Calculated properties

We ran PBE+D3(BJ) on a sheet of BiInSe3 (R3m) (1 layer) and found that its calculated E_g (direct) is 1.506 eV. We ran GGA-PBEsol on wurtzite AlP (P63mc) and found that its calculated E_g (direct) is 2.312 eV. In the lab, AlP (cubic, F-43m) shows a smallest direct gap of 3.6 eV (4.2 K, at Γ point).